Experimentally, CuInSe2 (I-42d) has a formation enthalpy of -200 kJ/mol, or -0.52 eV/atom. With r²SCAN+D3, we obtain for chalcopyrite CuInSe2 (I-42d) a formation energy of -0.53 eV/atom.